Simulation summary

LuCo2PH (space group Cmcm) by r²SCAN → shear modulus 93 GPa, tensile modulus 238 GPa
cesium lithium tin arsenide (CsLiSnAs2) (space group #119) by r²SCAN → ρ_calc 4.76 g/cm3, formation energy ΔE_cp relative to the most competing phases -28 meV atom⁻¹, cohesive energy E_c 2.84 eV atom⁻¹
BaCdSn intermetallic (space group #194) by r²SCAN → ρ_calc 5.92 g/cm3, formation energy ΔE_cp relative to the most competing phases -36 meV atom⁻¹, cohesive energy E_c 2.79 eV atom⁻¹, total DOS at the Fermi energy 0.07 per eV per atom
beryllium scandium fluoride (Be2ScF7) (space group #5) by PBE0 → net spin moment 0.00 μB per atom
ζ-V4C3 by r²SCAN → atomic volume 9.7 Å3/atom
CrMoCl6 (space group R-3) by r2SCAN+U+rVV10 → net spin moment 0.75 μB per atom
Rb2NaScB2O6 (space group #164) by r²SCAN → atomic volume 12.9 Å3/atom
MnCa3AsF5 (space group #129) by r2SCAN+U → largest atomic magnetic moment 4.09 μ_B, volume magnetization μ_0M 0.00 T, energy gain of the FM state over the most stable alternative spin configuration -415 meV per magnetic atom
Hf3Co4Si4 (space group Immm), no spin by r²SCAN → calculated band gap 0.00 eV
Ca2OI2 (space group #166) by r2SCAN+rVV10 → net spin moment 0.00 μB per atom
yttrium thorium sulfide (YTh2S4) (space group #123) by r²SCAN → net spin moment 0.00 μB per atom
NiLi2BN (space group #129) by GGA-PBE → net spin moment 0.00 μB per atom
CeMnC (space group P42/mmc) by r²SCAN → degree of spin polarisation of a current flowing in the best direction 0.0 %, largest altermagnetic band splitting 0.00 eV, mean altermagnetic spin-splitting energy ⟨ΔE⟩ 0.000 eV, altermagnetic (AM) stabilisation energy ΔE = min(E_non-AM) − min(E_AM) -114.9 meV per magnetic atom
thallium manganese oxide (TlMnO2) (space group #2) by GGA-PBEsol → net spin moment 0.00 μB per atom
potassium iron phosphide (K5Fe2P4) (space group #23) by r²SCAN (remark: the magnetic order is undecided) → largest atomic magnetic moment 2.96 μ_B, volume magnetization μ_0M 0.00 T, modulus of the electron spin polarization P(E_F) 0.0 %, energy gain of the FM state over the most stable alternative spin configuration -223 meV per magnetic atom
half-Heusler CoVSb by GGA-PBE → ρ_calc 7.79 g/cm3, formation energy ΔE_cp relative to the most competing phases 18 meV atom⁻¹, cohesive energy E_c 4.54 eV atom⁻¹, total DOS at the Fermi energy 1.23 per eV per atom
Pb8BeMn8O32B7 (space group #1) by r2SCAN+U → calculated band gap 0.86 eV
LuOI (space group #129) by GGA-PBE → ρ_calc 6.78 g/cm3, formation energy ΔE_cp relative to the most competing phases 12 meV atom⁻¹, cohesive energy E_c 5.49 eV atom⁻¹
NbCo2Pt intermetallic (space group #119), double counting: fixed, kelvin: 600 by PBEsol+DMFT at 600 K with a fixed double counting → spectral weight on magnetic ions normalised to the total at the poorer edge of the DMFT energy gap, assigned 0 if there is no gap or a broad band sets it 0.0 %
KY2CuS4 (space group C2/m) by r²SCAN → E_f -1.88 eV atom⁻¹
strontium cobalt chloride (SrCoCl4) (space group #88) by r2SCAN+U+rVV10 → atomic volume 25.0 Å3/atom
dysprosium sulfide (Dy2S3) (space group #148) by r²SCAN (remark: 4f moments left out) → net spin moment 0.00 μB per atom
calcium cobalt boride (CaCo4B4) (space group #86) by r²SCAN → shear modulus 130 GPa, tensile modulus 322 GPa
VW8Os (space group I4/mmm) by r²SCAN → calculated band gap 0.00 eV